Calculated properties

- Ba₄LaRu₃O₁₂ (space group C2/m, monoclinic), point defect Mn_Ru (site 1 of 2), 1 in 6: hybrid DFT (HSE06) (remark: doubtful: it includes the strain energy of another functional's geometry) energy of substitution -2.04 eV
- MnPdCu₄ (space group F4̄3m, cubic), point defect Mg_Mn, 1 in 4: DFT (PBEsol) energy of substitution -1.14 eV
- WMoS₃Se (space group P6̄m2, hexagonal), vanadium substituting for W (site 2 of 2), 1 in 6: DFT (r2SCAN) (remark: doubtful: it includes the strain energy of another functional's geometry) energy of substitution -0.20 eV
- In₃Te₄ (space group R3̄m, rhombohedral), point defect Pb_In (site 1 of 2), 1 in 12: HSE06+D3(BJ) (remark: doubtful: it includes the strain energy of another functional's geometry) energy of substitution 0.22 eV
- HfZr₂TiSe₈ (space group P3m1, trigonal), point defect P_Se (site 7 of 8), 1 in 32: r2SCAN+D3(BJ) energy of substitution 2.12 eV
- HfAuIn (space group Cmcm), Cu substituting for Au, 1 in 10: PET-OMat-S (machine-learned potential) energy of substitution 0.84 eV
- HfMoGe (space group P31m), Zr substituting for Hf, 1 in 9: DFT (r2SCAN) energy of substitution -0.13 eV
- In₃Ga₂As₂Sb₃ (space group R3m, rhombohedral), point defect Te_As (next to 4 In), 1 in 8: DFT (PBEsol) (remark: doubtful) energy of substitution 0.17 eV
- HfSn₂S₆ (space group P3̄m1, trigonal), point defect Br_S (site 1 of 3), 1 in 24: HSE06+D3(BJ) (remark: doubtful: it includes the strain energy of another functional's geometry) energy of substitution 0.45 eV
- HgGa4Sb4Te (space group R3m), Bi substituting for Sb (site 3 of 4), 1 in 16: rVV10 (remark: doubtful: it includes the strain energy of another functional's geometry) energy of substitution 0.38 eV
- Hf4RhCu (space group P4/mmm), Ag substituting for Cu, 1 in 4: hybrid DFT (HSE06) energy of substitution 0.17 eV
- CaAu2Ge2 (space group I4/mmm), Al substituting for Ge, 1 in 10: PET-OMAD-S (machine-learned potential) energy of substitution -0.38 eV
- Ga₅Al₃As₇Sb (space group Pm, monoclinic), point defect Sn_Al (site 1 of 3), 1 in 6: PBEsol+D3(BJ) (remark: doubtful: it includes the strain energy of another functional's geometry) energy of substitution 1.28 eV
- Hf₂TiInC (space group P2/m, monoclinic), point defect Na_Hf, 1 in 12: mBEEF (remark: doubtful: it includes the strain energy of another functional's geometry) energy of substitution 1.71 eV
- Ag₂Cu₂O₃ (space group Fddd, orthorhombic), point defect As_O (next to 4 Cu), 1 in 12: SevenNet-l3i5 (machine-learned potential) energy of substitution 2.53 eV
- orthorhombic LaTiO₃, point defect Br_O (4-fold site), 1 in 24: MACE-MPA-0 (machine-learned potential) energy of substitution 6.11 eV